Simulation summary

We ran r2SCAN with independent particles and G0W0's gap, at 589 nm on Sn6SiO8 in F-43m and found that its refractive-index anisotropy Δn at 589 nm (when below the direct energy gap) is 0.000 and its sub-direct-gap refractive index n(589 nm) is 2.25.
We ran Boltzmann equation in the hybrid HSE06 on zinc-blende GeSi in F-43m (temperature: 300) and found that its average lattice thermal conductivity at 300 K (HSE06) is 136.0 W/m·K, its lowest principal lattice thermal conductivity (LTC) at 300 K from an HSE06 phonon BTE calculation is 135.99 W/m·K, its κ_L anisotropy (max/min) at 300 K from the HSE06 phonon BTE is 1.00, its average fractional linewidth Γ/ω at T = 300 K from the HSE06 phonon BTE is 0.15 % and its κ_C/(κ_P + κ_C) at 300 K (phonon BTE, HSE06) is 0.23 %.
We ran r2SCAN on the (102) facet of ScGeO in P4/nmm and found that its WF is 3.88 eV.
We ran r2SCAN with spin-orbit coupling on CaCl2-type platinum dioxide (temperature: 600, doping: 21) and found that its inertial (conductivity) effective mass at 10²¹ electrons/cm³ and 600 K is 2.03 m_0, its power factor S²σ at optimal electron doping at 600 K for a relaxation time of 10 fs is 78.4 μW/(cm K²), its peak thermoelectric power factor (PF) for electrons along the most favorable axis at 600 K with a constant relaxation time of 10 fs is 82.4 μW/(cm K²), its m*_cond (p = 10²¹ cm⁻³, T = 600 K) is 2.23 m_0, its (S²σ)_max for hole doping (CRTA, τ = 10 fs, T = 600 K) is 64.5 μW/(cm K²) and its maximum p-type power factor along the best axis at 600 K (τ = 10 fs) is 88.7 μW/(cm K²).